First-principles data

Compound  Space group  Case  Functional  Remark  Result  measured
NiRuGe₂  P2₁/m  -  PET-OMat-S (machine-learned potential)  -  minimum optical phonon frequency ω_min at the Γ point (imaginary modes negative) 94.76 cm-1  -
TiZrN₂  R-3m  -  LDA  -  DOS within ~0.2 eV of EF 0.376 states/eV per atom  -
Al₃InAs₄  Cm  -  PBEsol  -  mean atomic volume 24.1 Å³/atom  -
Al₂GaAs₃  I-4m2  (100) face, 10.0 Å slab  PBEsol  -  VBM depth below vacuum 5.22 eV  -
WNbSe₄  P-6m2  neutral niobium vacancy, simulation box of 24 atoms  optB88-vdW  -  DOS within ~0.4 eV of EF 0.291 states/eV per atom  -
hexagonal germania  -  -  PBE  -  calculated minimum vertical band gap 3.174 eV  band gap 6.6 eV (hexagonal, quartz type)
Ti₂ZrHfSi₄  P-1  germanium dopant on a silicon site (next to 1 Hf, 2 Si, 4 Ti and 2 Zr), 1/16 substitution  r²SCAN+D3(BJ)-ATM  doubtful: it includes the strain energy of another functional's geometry  energy of substitution 0.30 eV  -
VS2  P-3m1  sheet, 2 layers  PBE+D3(BJ)  -  work function φ 5.51 eV  -
fluorite-type cobalt disilicide  Fm-3m  (110) face, 3.8 Å slab  PBEsol  -  mean distance to the closest neighbouring atom 2.274 Å; film thickness (nucleus to nucleus) 2.028 Å; separation of the closest pair of atoms 2.274 Å  -
In₃AlCdMgS₈  R3m  -  PET-OMAD-S (machine-learned potential)  -  modulus of rigidity (Hill average) 24.90 GPa; Hill Young's modulus EH 66.99 GPa; Γ-point frequency of the computational cell's topmost phonon branch 366.1 cm-1; mixing energy relative to MgCdIn₄S₈ and MgCdAl₄S₈ in the F-43m structure 10.72 meV per atom; Poisson's ratio (Voigt–Reuss–Hill average) 0.345; longitudinal wave velocity of the polycrystalline aggregate 5.008 km/s  -
SiGe₃O₈  P1  -  MACE-MPA-0 (machine-learned potential)  -  mixing energy relative to SiO₂ and GeO₂ in the P1 structure 8.528 meV per atom  -
hexagonal lanthana  -  neutral lanthanum vacancy, 30-atom simulation cell, O-rich chemical potentials  r2SCAN  -  defect formation enthalpy ΔHf 4.39 eV  -